When Ni7AlAs2Te2 in I4/mmm is calculated with DFT-r2SCAN, the interband ε2 (0.5 eV) is 43, the interband ε2 (0.75 eV) is 44, the interband ε2 (1 eV) is 69, the interband ε2 (1.25 eV) is 50, the interband ε2 (1.5 eV) is 30 and the interband ε2 (2 eV) is 17.